Calculations on atomic layer deposition (thermal) of cobalt on Co(0001) from Co(tmeda)Cl₂ and then HCHO (doses: 10 Pa for 2 s then 100 Pa for 10 s, with 5 s purges, tmeda: tetramethylethylenediamine) with a mean-field microkinetic model on RPBE//rev-vdW-DF2 (worse than guessing on published processes) (remark: this model missed its lab check; the model has no sink for the precursor's carbon, so any that stays limits growth; saturation is unsure, as dense layers rebuild the surface; no growth of Co; that may be false, as this functional puts deposition too far uphill) yield a net Co growth per cycle (200 °C) of 0.00 atoms/nm², a net Co growth per cycle (300 °C) of 0.00 atoms/nm² and a net Co growth per cycle (400 °C) of 0.0066 atoms/nm².